crystal  space group  case  functional  remark  result
Ti2FeCoSb2  R3m  -  PBEsol+DMFT  -  largest persistent d-electron local moment in the paramagnet 0.942 Bohr magnetons; largest equal-time local magnetic moment of any d shell 1.857 Bohr magnetons; effective mass enhancement 1.838
MnFeSi2  Fm-3m  -  PBEsol+DMFT  -  largest persistent d-electron local moment in the paramagnet 0.231 Bohr magnetons; largest equal-time local magnetic moment of any d shell 1.758 Bohr magnetons; effective mass enhancement 1.298
MoAu4  C2/m  -  PBEsol+DMFT  -  largest persistent d-electron local moment in the paramagnet 1.534 Bohr magnetons; largest equal-time local magnetic moment of any d shell 2.363 Bohr magnetons
TiNi5As  P4/mmm  -  PBEsol+DMFT  -  largest persistent d-electron local moment in the paramagnet 0.042 Bohr magnetons; largest equal-time local magnetic moment of any d shell 1.601 Bohr magnetons; effective mass enhancement 1.303
KNiGaF6  P312  -  PBEsol+DMFT  -  largest persistent d-electron local moment in the paramagnet 1.932 Bohr magnetons; largest equal-time local magnetic moment of any d shell 1.949 Bohr magnetons
Ru5Al2In  Cmmm  -  PBEsol+DMFT  -  largest persistent d-electron local moment in the paramagnet 1.314 Bohr magnetons; largest equal-time local magnetic moment of any d shell 1.941 Bohr magnetons
Ir2Co3PtAl2  Pmmm  (001) in-plane biaxial strain of -1%  PBEsol+DMFT  -  largest persistent d-electron local moment in the paramagnet 0.751 Bohr magnetons; largest equal-time local magnetic moment of any d shell 1.609 Bohr magnetons; effective mass enhancement 1.786
WMn2B4  Immm  +4.5% biaxial strain in the (010) plane, other dimensions held  PBEsol+DMFT  -  largest persistent d-electron local moment in the paramagnet 1.619 Bohr magnetons; largest equal-time local magnetic moment of any d shell 2.423 Bohr magnetons
Pt3Pd4  R3  on the lattice of Pt3Ni4  PBEsol+DMFT  -  largest persistent d-electron local moment in the paramagnet 0.068 Bohr magnetons; largest equal-time local magnetic moment of any d shell 0.760 Bohr magnetons; effective mass enhancement 1.056
TaTi2S2Se4  Cm  in the TaSn2S2Se4 lattice  PBEsol+DMFT  -  largest persistent d-electron local moment in the paramagnet 0.374 Bohr magnetons; largest equal-time local magnetic moment of any d shell 1.482 Bohr magnetons; effective mass enhancement 1.307
Fe2ZnSi  P4/mmm  -  PBEsol+DMFT  -  largest persistent d-electron local moment in the paramagnet 0.529 Bohr magnetons; largest equal-time local magnetic moment of any d shell 1.708 Bohr magnetons; effective mass enhancement 1.671
Mn6CN2  P-31m  at 10 GPa  PBEsol+DMFT  -  largest persistent d-electron local moment in the paramagnet 1.239 Bohr magnetons; largest equal-time local magnetic moment of any d shell 2.323 Bohr magnetons; effective mass enhancement 2.743
InMoN2  R-3m  -  PBEsol+DMFT  -  largest persistent d-electron local moment in the paramagnet 0.185 Bohr magnetons; largest equal-time local magnetic moment of any d shell 1.683 Bohr magnetons; effective mass enhancement 1.105
RbTiBr3  P63/mmc  (11-20) in-plane biaxial strain of -0.8%  PBEsol+DMFT  -  largest persistent d-electron local moment in the paramagnet 1.431 Bohr magnetons; largest equal-time local magnetic moment of any d shell 1.861 Bohr magnetons; effective mass enhancement 3.830
FeRhPdMn  I-4m2  -  PBEsol+DMFT  -  largest persistent d-electron local moment in the paramagnet 3.645 Bohr magnetons; largest equal-time local magnetic moment of any d shell 3.799 Bohr magnetons
MnNi2In3  P4/mmm  at a pressure of 1.5 GPa  PBEsol+DMFT  -  largest persistent d-electron local moment in the paramagnet 3.123 Bohr magnetons; largest equal-time local magnetic moment of any d shell 3.350 Bohr magnetons
ZnTi2Te4  C2/m  -  PBEsol+DMFT  -  largest persistent d-electron local moment in the paramagnet 0.503 Bohr magnetons; largest equal-time local magnetic moment of any d shell 1.672 Bohr magnetons; effective mass enhancement 1.475
CaNi3O4  Pm-3n  -  PBEsol+DMFT  -  largest persistent d-electron local moment in the paramagnet 1.801 Bohr magnetons; largest equal-time local magnetic moment of any d shell 1.861 Bohr magnetons
FeIr3  Pm-3m  -0.8% uniaxial deformation along [001]  PBEsol+DMFT  -  largest persistent d-electron local moment in the paramagnet 0.804 Bohr magnetons; largest equal-time local magnetic moment of any d shell 2.033 Bohr magnetons; effective mass enhancement 1.404
VOI  P2/c  -  PBEsol+DMFT  -  largest persistent d-electron local moment in the paramagnet 1.861 Bohr magnetons; largest equal-time local magnetic moment of any d shell 2.216 Bohr magnetons; effective mass enhancement 4.781
CuNi2AuIn2  Cmmm  -  PBEsol+DMFT  -  largest persistent d-electron local moment in the paramagnet 0.078 Bohr magnetons; largest equal-time local magnetic moment of any d shell 0.963 Bohr magnetons; effective mass enhancement 1.264
Ir3TiAl4  P2/m  -  PBEsol+DMFT  -  largest persistent d-electron local moment in the paramagnet 0.220 Bohr magnetons; largest equal-time local magnetic moment of any d shell 1.633 Bohr magnetons; effective mass enhancement 1.115
Mg2Co5O7  Imm2  -  PBEsol+DMFT  -  largest persistent d-electron local moment in the paramagnet 2.827 Bohr magnetons; largest equal-time local magnetic moment of any d shell 2.857 Bohr magnetons
Mo2WAl  P4/mmm  -  PBEsol+DMFT  -  largest persistent d-electron local moment in the paramagnet 0.155 Bohr magnetons; largest equal-time local magnetic moment of any d shell 1.754 Bohr magnetons; effective mass enhancement 1.117
Rh2Co3PtAl2  Pmmm  -  PBEsol+DMFT  -  largest persistent d-electron local moment in the paramagnet 0.972 Bohr magnetons; largest equal-time local magnetic moment of any d shell 1.669 Bohr magnetons; effective mass enhancement 2.219
Ba2CrNbO6  Fm-3m  -1.6% uniaxial deformation along [111]  PBEsol+DMFT  not the ground state  largest persistent d-electron local moment in the paramagnet 2.875 Bohr magnetons; largest equal-time local magnetic moment of any d shell 3.037 Bohr magnetons
Ag3CuF8  R-3m  -  PBEsol+DMFT  -  largest persistent d-electron local moment in the paramagnet 0.788 Bohr magnetons; largest equal-time local magnetic moment of any d shell 0.977 Bohr magnetons
TaV2  Cmmm  +1.6% uniaxial deformation along [100]  PBEsol+DMFT  -  largest persistent d-electron local moment in the paramagnet 0.435 Bohr magnetons; largest equal-time local magnetic moment of any d shell 1.928 Bohr magnetons; effective mass enhancement 1.312
Fe2Co3  P3m1  -  PBEsol+DMFT  -  largest persistent d-electron local moment in the paramagnet 1.279 Bohr magnetons; largest equal-time local magnetic moment of any d shell 2.184 Bohr magnetons; effective mass enhancement 2.201
Ni2GeS4  Fd-3m  (001) in-plane biaxial strain of +1.5%  PBEsol+DMFT  -  largest persistent d-electron local moment in the paramagnet 0.545 Bohr magnetons; largest equal-time local magnetic moment of any d shell 1.175 Bohr magnetons; effective mass enhancement 1.998
Pt2PdSe6  P-31m  +2.25% shear strain between [11-20] and [1-100]  PBEsol+DMFT  -  largest persistent d-electron local moment in the paramagnet 0.061 Bohr magnetons; largest equal-time local magnetic moment of any d shell 0.944 Bohr magnetons; effective mass enhancement 1.029
SrCuMnGe2  C2  -  PBEsol+DMFT  not the ground state  largest persistent d-electron local moment in the paramagnet 2.959 Bohr magnetons; largest equal-time local magnetic moment of any d shell 3.247 Bohr magnetons